Computed values

When a neutral Al-on-Nb antisite (site 1 of 2) in Al4Nb3C6 (space group R-3m) (52-atom cell, from the pure elements) is calculated with LDA (remark: doubtful: it includes the strain energy of another functional's geometry), the defect formation enthalpy ΔH_f is 2.38 eV. When the V_Te^0 defect (site 2 of 7) in CdHg6Te7 (space group R3m) (42-atom cell, chemical potentials of the pure elements) is calculated with HSE (remark: doubtful: it includes the strain energy of another functional's geometry), the defect formation enthalpy ΔH_f is 1.52 eV. When a neutral W vacancy in Ti3WAl2 (space group P4/mmm) (24-atom cell, from the pure elements) is calculated with GGA-PBEsol, the defect formation enthalpy ΔH_f is 2.47 eV. We ran mBEEF on a neutral La vacancy in La2RhPtP2 (space group P3m1) (54-atom cell, from the pure elements) (remark: doubtful: it includes the strain energy of another functional's geometry) and found that its defect formation enthalpy ΔH_f is 4.95 eV. We ran r²SCAN+SOC on the V_Si^0 defect (site 2 of 3) in Sr3La3Si4 (space group C2) (30-atom cell, chemical potentials of the pure elements) (remark: doubtful: it includes the strain energy of another functional's geometry) and found that its defect formation enthalpy ΔH_f is 1.95 eV. When a neutral Ag vacancy in Ba8RhPtAg2 (space group P2/m) (24-atom cell, from the pure elements) is calculated with vdW-DF-C09 (remark: doubtful: it includes the strain energy of another functional's geometry), the defect formation enthalpy ΔH_f is 0.51 eV. We ran PET-OMat-S (machine-learned potential) on the V_Ni^0 defect (site 2 of 7) in CoNi14Cu (space group Amm2) (48-atom cell, chemical potentials of the pure elements) and found that its defect formation enthalpy ΔH_f is 1.41 eV. When the V_Se^0 defect (next to 3 Ti) in TiMo3Se2Te6 (space group P3m1) (36-atom cell, chemical potentials of the pure elements) is calculated with vdW-DF-C09 (remark: doubtful: it includes the strain energy of another functional's geometry), the defect formation enthalpy ΔH_f is 1.31 eV. When a neutral In interstitial in Ca2RhIn3 (space group P63/mmc) (36-atom cell, from the pure elements) is calculated with LDA (remark: doubtful: it includes the strain energy of another functional's geometry), the defect formation enthalpy ΔH_f is 0.84 eV. When the Ga_Hf^0 defect (14-fold site) in Hf6CuGa2 (space group P-62m) (27-atom cell, chemical potentials of the pure elements) is calculated with r²SCAN, the defect formation enthalpy ΔH_f is -0.24 eV. When the V_In^0 defect (4-fold site) in Co3In7 (space group Im-3m) (40-atom host supercell, In-rich regime) is calculated with r²SCAN, the defect formation enthalpy ΔH_f is 1.66 eV. When the Zn_Ge^0 defect in Ba4Zn3Ge (space group Pmm2) (32-atom cell, chemical potentials of the pure elements) is calculated with GGA-PBEsol, the defect formation enthalpy ΔH_f is 0.74 eV. We ran PET-OMat-S (machine-learned potential) on the V_B^0 defect (site 2 of 2) in BaBS3 (space group P1) (30-atom cell, chemical potentials of the pure elements) and found that its defect formation enthalpy ΔH_f is 2.53 eV. When the N_i^0 defect in Mn6N (space group C2/m) (28-atom host supercell, Mn-rich regime) is calculated with LDA (remark: doubtful: it includes the strain energy of another functional's geometry), the defect formation enthalpy ΔH_f is 0.20 eV. When a neutral O vacancy (2-fold site) in PbHfO3 (space group Ima2) (30-atom cell, from the pure elements) is calculated with SevenNet-l3i5 (machine-learned potential) (remark: doubtful), the defect formation enthalpy ΔH_f is 4.17 eV. We ran HSE on the V_Rb^0 defect in CsRbAuP (space group P21/m) (32-atom cell, chemical potentials of the pure elements) (remark: doubtful: it includes the strain energy of another functional's geometry) and found that its defect formation enthalpy ΔH_f is 1.03 eV.